Calculated properties

When Ir(acac)2 adsorbed on Ir(211) (acac: acetylacetonate) is calculated with rev-vdW-DF2, the shortest bond from adsorbate Ir to surface Ir is 2.57 Å, the shortest bond from adsorbate C to surface Ir is 2.15 Å, the shortest bond from adsorbate O to surface Ir is 2.00 Å, the longest C-C bond length within the adsorbate is 1.51 Å, the longest C-O bond length within the adsorbate is 1.39 Å and the longest Ir-O bond length within the adsorbate is 2.23 Å.